r2SCAN + SOC gives orthorhombic LaI$_{2}$Cl [Cmcm] a spin-splitting energy ΔE (VB) of 0.00 meV, a linear spin-splitting coefficient for holes of 0.00 eV Å, a magnitude of the conduction-band spin splitting of 0.00 meV and a conduction-band spin-splitting coefficient α of 0.00 eV Å. r2SCAN + SOC predicts that monoclinic C$_{4}$H$_{4}$CdCl$_{2}$N$_{6}$ [C2/c] has a spin-splitting energy ΔE (VB) of 0.00 meV, a linear spin-splitting coefficient for holes of 0.00 eV Å, a magnitude of the conduction-band spin splitting of 0.00 meV and a conduction-band spin-splitting coefficient α of 0.00 eV Å. r2SCAN + SOC gives trigonal InCsGeCl$_{6}$ [P312] a spin-splitting energy ΔE (VB) of 6 meV and a magnitude of the conduction-band spin splitting of 0.00 meV. r2SCAN + SOC predicts that trigonal CdMg$_{2}$Rb$_{3}$F$_{9}$ [P$\bar{3}$m1] has a spin-splitting energy ΔE (VB) of 0.00 meV, a linear spin-splitting coefficient for holes of 0.00 eV Å, a magnitude of the conduction-band spin splitting of 0.00 meV and a conduction-band spin-splitting coefficient α of 0.00 eV Å. r2SCAN + SOC predicts that tetragonal NaCsO [P4/nmm] has a spin-splitting energy ΔE (VB) of 0.00 meV, a linear spin-splitting coefficient for holes of 0.00 eV Å, a magnitude of the conduction-band spin splitting of 0.00 meV and a conduction-band spin-splitting coefficient α of 0.00 eV Å. r2SCAN + SOC gives monoclinic Cs$_{6}$IBr$_{5}$ [C2/m] a spin-splitting energy ΔE (VB) of 0.00 meV, a linear spin-splitting coefficient for holes of 0.00 eV Å, a magnitude of the conduction-band spin splitting of 0.00 meV and a conduction-band spin-splitting coefficient α of 0.00 eV Å. r2SCAN + SOC gives hexagonal CaB$_{2}$O$_{4}$ [P6$_{3}$] a spin-splitting energy ΔE (VB) of 0.00 meV and a magnitude of the conduction-band spin splitting of 0.00 meV. r2SCAN + SOC predicts that AgCuGa2O4 [P-6m2] has a spin-splitting energy ΔE (VB) of 0.00 meV and a magnitude of the conduction-band spin splitting of 0.00 meV. r2SCAN + SOC gives monoclinic C$_{14}$H$_{10}$N$_{2}$O$_{5}$Zn [P2/c] a spin-splitting energy ΔE (VB) of 0.00 meV, a linear spin-splitting coefficient for holes of 0.00 eV Å, a magnitude of the conduction-band spin splitting of 0.00 meV and a conduction-band spin-splitting coefficient α of 0.00 eV Å. r2SCAN + SOC predicts that monoclinic Rb$_{3}$SiTe$_{3}$ [C2/m] has a spin-splitting energy ΔE (VB) of 0.00 meV, a linear spin-splitting coefficient for holes of 0.00 eV Å, a magnitude of the conduction-band spin splitting of 0.00 meV and a conduction-band spin-splitting coefficient α of 0.00 eV Å. r2SCAN + SOC gives orthorhombic SnZrSe$_{3}$ [Pnma] a spin-splitting energy ΔE (VB) of 0.00 meV, a linear spin-splitting coefficient for holes of 0.00 eV Å, a magnitude of the conduction-band spin splitting of 0.00 meV and a conduction-band spin-splitting coefficient α of 0.00 eV Å. r2SCAN + SOC predicts that triclinic Nb$_{2}$YO$_{5}$N [P1] has a spin-splitting energy ΔE (VB) of 0.00 meV and a magnitude of the conduction-band spin splitting of 14 meV.